DFT results

* W2RuNi (space group Pmm2, no. 25), -1% [001] uniaxial strain: r2SCAN lattice constant a 2.763 Å, lattice constant b 4.346 Å, lattice constant c 4.633 Å, density 15.74 g/cm³, mean distance to the nearest neighbour 2.648 Å, shortest distance from W to its first shell of neighbours 2.634 Å